Computed values

compound & space group & functional & mean imaginary part of the interband dielectric function from 800 to 2500 nm \\
\hline
rhombohedral ScZrPt2Sn2 & R3m & r²SCAN & 9.1 \\
tetragonal Sr4In2N & I4_1/amd & r²SCAN & 12 \\